Calculated properties

Task: estimate the ωB97X-D3(BJ) result for gaseous Hf(N(CH3)2)2(OSiH3)Cp.
Answer: dipole moment 1.84 D

Q: What does PBEsol ΔSCF on r2SCAN+rVV10 geometries give for a surface Ru atom (bonded to H and 9 Ru; 1.2 Å below the adsorbate-free surface's top heavy atom; one of 2 alike) beside intact adsorbed trisilylamine on Ru(0001), with a quarter layer of O in hcp hollows (2×2) (coverage 0.99 per nm²) (remark: its lab check passed, but had no case like this; at best metastable, as a reacted form is lower)?
A: The Ru 3d5/2 binding energy (referenced to the Fermi level, calibrated to one measured line) is 279.65 eV and the Ru 3d5/2 relative binding energy (substrate line set to zero) is -0.35 eV.

Task: estimate the RPBE//r2SCAN+rVV10 result for the reaction MoO2Cl2 → MoO2Cl* + Cl* (dissociative adsorption) on bare InP(110) (1.47 nm² cell) (remark: r2SCAN+rVV10 missed its lab check on barriers).
Answer: activation barrier from the adsorbed state 0.04 eV, transition state energy with respect to the isolated reactants -0.19 eV and backward reaction barrier 0.49 eV

Q: What does r2SCAN+rVV10 give for RuCp2 adsorbed on bare α-quartz SiO2(0001), closed by siloxane bridges (undissociated, 0.70 molecules/nm²) (remark: not checked against measurements)?
A: The energy of adsorption, negative when adsorption is favorable is -0.45 eV.

Task: estimate the ωB97M-V//PBE0-D3(BJ) result for the gas-phase reaction Si(CH2tBu)(OMe)3 → Si(OMe)3 + CH2tBu.
Answer: bond-breaking enthalpy at 298 K 403.8 kJ/mol, ΔG_r at 298 K and 1 bar 341 kJ/mol, ΔG_r at 500 K and 1 bar 297 kJ/mol and ΔG_r at 700 K and 1 bar 254 kJ/mol

Q: What does r2SCAN+rVV10//rev-vdW-DF2 give for the decomposition of NH3* to NH2* + H* over Mo(110) in the presence of coadsorbed cyclopentadienyl (Cp) at 1.7 nm⁻² (periodic surface cell of 1.75 square nanometres) (remark: the same calculation in rev-vdW-DF2 missed its lab check on clean surfaces' barriers; any barrier to entering the layer is left out)?
A: The transition-state level on the energy profile, with the gas-phase reactant as zero is -0.23 eV.

Task: estimate the r2SCAN+rVV10//rev-vdW-DF2 result for the reaction NH3* + I* → NH2* + HI* on Al-terminated θ-CuAl2(001) (remark: not checked against measurements).
Answer: reaction energy for separately adsorbed reactants and products 1.09 eV

Q: What does DFT (r2SCAN) give for oxygen vacancy in TaN(001)/a-Al2O3/TaN(001) stack with 4.8 extra O atoms per nm² (5.7 angstrom from the electrode's outer atomic plane at interface no. 2, inside non-crystalline Al2O3, bonding partners 3 Al, 8.0×10¹³ per square centimetre) (remark: one site in one model; unstable Bader basins)?
A: The defect-to-electrode electron transfer (Bader charge analysis) is -0.01.

Q: What does ωB97M-V/SMD//B3LYP-D4 give for the first intermediate in the aqueous cleavage of the Si-Ge bond of SiH(SiH3)2-GeH3 (a cluster model of SiGe) by F⁻ (3 further explicit waters, etchant at 1 mol/L, associative path; at this point: adduct)?
A: The Si-Ge WBO (bond to leaving group) is 0.77, the IAO atomic charge at the Si centre is 0.35 e, the leaving-germanium IAO charge is 0.01 e and the Si–F Wiberg index for the newly created bond is 0.24.

Task: estimate the HSE06 ΔSCF on r2SCAN geometries result for a nearest-neighbor N_O–V_O pair in bixbyite yttrium oxide (charge -1, atom: N with 4 Y at 2.22 to 2.31 Å, part of the defect) (remark: such values missed their lab check).
Answer: ΔE_B(N 1s) relative to N_O (q = -1) 0.03 eV

Q: What does r2SCAN-D4/SMD//B3LYP-D4 give for the aqueous-phase hydrolysis of the Si-N linkage by H3O⁺ in the Si(NH2)3-NHSi(CH3)3 cluster representing SiCN (3 added explicit waters, c(etchant) = 1 mol/L, along the associative path) (remark: this method missed its lab check)?
A: The Gibbs free energy of the third intermediate (adduct) relative to the separated reactants at 25 °C is -89.8 kJ/mol, the ΔG(INT4) vs. separated reactants (adduct, 25 °C) is -47.2 kJ/mol, the ΔG(TS5) vs. separated reactants (H transfer, 25 °C) is -43.6 kJ/mol, the relative free energy ΔG of the adduct IM5 at 25 °C (separated reactants taken as zero) is -67.2 kJ/mol and the Gibbs energy ΔG of the post-reactive complex relative to the reactants at infinite separation (25 °C) is -127.6 kJ/mol.

Q: What does DFT (r2SCAN) give for an O atom (neighbours Ga at 1.89 Å (which has 4 O), In at 2.10 Å (4 O), In at 2.14 Å (3 O); 2.63 Å from the defect) at an O vacancy holding one H (charge 0; as H on metal; the missing O was bonded to 2 In and 1 Ga; nearest metals Ga at 1.6 Å, In at 2.3 Å, In at 3.2 Å, Ga at 3.3 Å and In at 3.6 Å) in a-InGaZnO4 at a low density of 4.75 g/cm³ (remark: not checked against measurements; a learned potential made the glass; this form is never the stable one in HSE06)?
A: The A_iso(¹⁷O) is -109 MHz, the ¹⁷O hyperfine tensor eigenvalue closest to zero is -97.0 MHz, the intermediate-magnitude principal value of the ¹⁷O hyperfine tensor is -98.0 MHz and the largest-magnitude principal component of the oxygen-17 hyperfine interaction is -132 MHz.

Q: What does r2SCAN ΔSCF give for a nearest-neighbor Al_Hf–Al_Zr pair in ordered Hf0.5Zr0.5O2 [Pc, monoclinic] (polar orthorhombic phase, Hf and Zr in alternate (001) planes, charge -2, atom: Al with 6 O at 1.90 to 2.11 Å, part of the defect) (remark: such values missed their lab check, which had only other elements)?
A: The ΔE_B(Al 2p) relative to Al_Hf (q = -1) is -0.21 eV, the initial-state term of ΔE_B(Al 2p) (reference: Al on the Hf site, defect charge -1) is -0.23 eV and the final-state contribution to the Al 2p core-level shift relative to Al on the Hf site in charge state -1 is 0.02 eV.

Q: What does rev-vdW-DF2 give for cyclo[CH2CH2CH2CH2CH] adsorbed on Mo/Si-terminated tetragonal MoSi2(110)?
A: The sum of net atomic Bader charges over the adsorbate is -0.62 e, the ΔWF on adsorption, 1.25 nm² per adsorbate is -0.52 eV and the highest-frequency harmonic mode of the adsorbate is 3004 cm-1.

Q: What does RPBE ΔSCF on r2SCAN+rVV10 geometries give for a Br atom (bonded to Si; one of 3 alike) of intact adsorbed SiBr4 on bare NiSi(010), in the setting Pnma, whose b is the shortest axis (coverage 0.89 per nm²) (remark: its lab check passed, but had no case like this; the thin slab distorts; the surface is metastable, as it has a lower form; at best metastable, as a reacted form is lower; a charge-transfer final state, so the main line may lie higher)?
A: The Br 3d5/2 binding energy (referenced to the Fermi level, calibrated to one measured line) is 70.51 eV.

Q: What does r2SCAN on r2SCAN+rVV10 geometries give for a surface O atom (bonded to H and 2 Hf; 0.1 Å above the adsorbate-free surface's top heavy atom) beside reacted hexafluoroacetylacetone (enol) (split into C5HF6O2 (on Hf) and H (on O)) on bare monoclinic HfO2(-111) (coverage 0.76 per nm²) (remark: other products may be lower)?
A: The Bader atomic charge q(O) in the electronic ground state is -1.30 e and the O Bader charge (core-hole state, incl. hole charge) is -0.82 e.

Task: estimate the transition-state theory on r2SCAN+rVV10 result for the reaction [C2H5S]* + Ru(tmm)(CO)3 → [C2H5S]Ru(tmm)(CO)2* + CO (Ru(tmm)(CO)3 = tricarbonyl(trimethylenemethane)ruthenium) at a full inhibitor layer of ethanethiol (bound by EtSH → C2H5S* + ½ H2; 6.1 per nm²), less one molecule per cell, on bare (111) face of copper (cell footprint 1.48 nm², gas pressure set to 10 Pa) (remark: not checked against measurements; with estimated vibrations).
Answer: E_a for desorption of the gaseous product (Arrhenius, 250 °C) 0.14 eV, log₁₀ of the Arrhenius prefactor for desorption of the gaseous reaction product, in s⁻¹, at 250 °C 14.0 and log10 of the first-order rate constant for desorption of the gaseous product in s⁻¹ at 250 °C 12.6

Task: estimate the RPBE//rev-vdW-DF2 result for CH3CCH* on Hf/N-terminated HfN(100) (remark: the same calculation in rev-vdW-DF2 missed its lab check on binding energies; the program warned about an electronic state).
Answer: ΔG_ads (harmonic approximation, 200 °C, 10 Pa) 0.02 eV, ΔG_ads (harmonic approximation, 300 °C, 10 Pa) 0.28 eV and ΔG_ads (harmonic approximation, 400 °C, 10 Pa) 0.52 eV

Q: What does r2SCAN+rVV10 give for Mo(CO)6 on TiN(111) covered by a full layer of O at the positions the next N atoms would take (undissociated, 1.08 molecules/nm²) (remark: not checked against measurements; an idealized termination)?
A: The energy of adsorption, negative when adsorption is favorable is -0.47 eV.

Q: What does ωB97M-V/SMD//B3LYP-D4 give for the second intermediate in the aqueous cleavage of the In-O bond of In(OH)2(H2O)-OZn(OH)(H2O)2 (a cluster model of an oxide of In, Ga, Zn or Sn, such as IGZO or ITO) by HF with H3O⁺ (3 further explicit waters, etchant at 1 mol/L, its parts already together, a path on which the metal first binds the new group; at this point: with the bond whole and a new group other than water on the metal)?
A: The In-O WBO (bond to leaving group) is 0.24, the IAO atomic charge at the In centre is 1.64 e, the leaving-oxygen IAO charge is -0.78 e and the In–F Wiberg index for the newly created bond is 0.46.

Task: estimate the DFT (r2SCAN) result for a freestanding 0.44 nm (100) film of CoSi (cobalt monosilicide) [P2_13, cubic] (thickness: 8 atomic layers, termination on both faces: Co/Si cut 0.87 Å above the next Co/Si layer, temperature: 300 K, current direction: more conductive in-plane <100>) (remark: not checked against measurements; the relaxation wasn't fully converged; magnetic here, unlike the bulk, perhaps spuriously; functionals differ widely on its moments).
Answer: Sharvin conductance per unit width 3.62 G₀/nm, ballistic conductance per unit cross-sectional area 0.640 ×10¹⁵ S/m², ballistic conductance per unit area relative to bulk 9.74, ratio of electrical conductivity to that of the bulk for a common constant relaxation time 22.3 and percentage of ballistic conductance carried by majority-spin electrons 51 %

Task: estimate the LAK on r2SCAN geometries result for a Zn atom (bonded to 5 O at 1.90 to 2.48 Å) in In-Ga-Zn oxide (amorphous, 4:1:1 metal atomic ratio) (undefected host, quenched structure no. 4) (remark: such values missed their lab check; a learned potential made the glass).
Answer: ⁶⁷Zn quadrupole coupling constant (C_Q) 40.0 MHz

Q: What does DD-RSH-CAM give for Rh on Si's site in GeSi3 [P-4m2] (an ordered alloy, on the 1c site with 4 Si neighbours at a mean 2.36 Å) (remark: less sure for a partly filled d or f shell; a charge may not be stable; this method missed its lab check)?
A: The charge-state transition level (0/+) referenced to the VBM is 0.43 eV, the charge-state transition level (0/+) under the CBM is 0.46 eV, the charge-state transition level (-/0) referenced to the VBM is 0.64 eV and the charge-state transition level (-/0) under the CBM is 0.25 eV.

Q: What does r2SCAN on HSE06 geometries give for N_O in sapphire (alumina) (charge +2, spin 1/2, about C1 symmetry, nucleus: O with 4 Al at 1.85 to 2.01 Å, 2.41 Å from the atom with the most spin)?
A: The ¹⁷O C_Q is 2.04 MHz and the net unpaired spin inside the atomic Voronoi polyhedron is 0.090 electrons.

Task: estimate the r2SCAN+rVV10 result for a surface N atom (bonded to 3 Ga, and to Hf of the adsorbate; 0.1 Å above the adsorbate-free surface's top heavy atom; one of 2 alike) beside the adsorbed product of the step HfCl4 → HfCl3* + Cl* on pristine GaN(10-10) (θ = 1.01 nm⁻²) (remark: the product may have lower forms).
Answer: N-Ga bond length (min) 1.96 Å, maximum N–Ga bond length 2.01 Å and nitrogen–hafnium bond distance to the adsorbate 2.12 Å

Q: What does RPBE-D3//r2SCAN+rVV10 give for Si2H6 adsorbate on a bare silicon (100) substrate, p(2×2) buckled-dimer surface (coverage 0.85 per nm², reacted: split into 2 × SiH3 (on Si), 1 Si-Si bond opened) (remark: the same calculation in r2SCAN+rVV10 missed its lab check; other products may be lower)?
A: The ΔE_ads, reactive, from the gas phase (exothermic < 0) is -2.23 eV.

Q: What does r2SCAN+rVV10 give for planar-constrained hexagonal h-GaN with 8.33% of the cations replaced by B (wz (0001) in-plane lattice, ε_∥ = -2%, 1 SQS, Ga44B4N48)?
A: The CN_eff(Ga) is 3.2, the mean bond length around Ga is 1.844 Å, the CN_eff(B) is 3.0, the mean bond length around B is 1.464 Å, the CN_eff(N) is 2.7 and the mean bond length around N is 1.756 Å.

Q: What does r2SCAN on HSE06 geometries give for O_i in monoclinic zirconia (charge +1, spin 1/2, about C1 symmetry, nucleus: O with 1 O at 1.36 Å and 3 Zr at 2.20 to 2.38 Å, 1.36 Å from the atom with the most spin) (remark: this charge is never the stable one)?
A: The ¹⁷O C_Q is -15.3 MHz and the net unpaired spin inside the atomic Voronoi polyhedron is 0.171 electrons.

Q: What does rev-vdW-DF2 give for the reaction CH3N* → CH3* + N* on Si-terminated ZrSi2(021) (axes c < a < b)?
A: The transition-state C–N bond length for the bond being broken is 2.08 Å, the rigid-slab imaginary frequency at the first-order saddle point, given as a positive number is 590 cm-1, the q_Bader(ads) at the TS is -1.57 e and the ZPE correction to the forward barrier is -0.11 eV.

Q: What does r2SCAN+rVV10//rev-vdW-DF2 give for AlI* and CH3CH(CH2)CH3* formation from Al(CH3CH(CH2)CH3)I* on the Al3Sc(111) surface terminated by aluminum and scandium (remark: this method puts whole depositions too far uphill)?
A: The reaction energy for separately adsorbed reactants and products is 0.36 eV.

Q: What does ωB97X-D3(BJ) give for gaseous S2Cl2⁺ (doublet, cation of: disulfur dichloride)?
A: The harmonic wave number ν̃ of vibration 1 of 6 in order of increasing energy is 72 cm-1, the harmonic wave number ν̃ of vibration 2 of 6 in order of increasing energy is 126 cm-1, the harmonic wave number ν̃ of vibration 3 of 6 in order of increasing energy is 230 cm-1, the harmonic wave number ν̃ of vibration 4 of 6 in order of increasing energy is 600 cm-1, the harmonic wave number ν̃ of vibration 5 of 6 in order of increasing energy is 601 cm-1 and the harmonic wave number ν̃ of vibration 6 of 6 in order of increasing energy is 632 cm-1.

Task: estimate the r2SCAN+rVV10 result for 1,2,4-triazole adsorbed on β-Si3N4(0001) with 6.0 F and 6.0 NH per nm² (coverage 0.67 per nm², intact).
Answer: surface deformation energy 0.05 eV, ΔE_def of the adsorbate 0.01 eV, interaction energy between the deformed adsorbate and the deformed surface -0.63 eV and E_c^nl contribution to E_ads -0.24 eV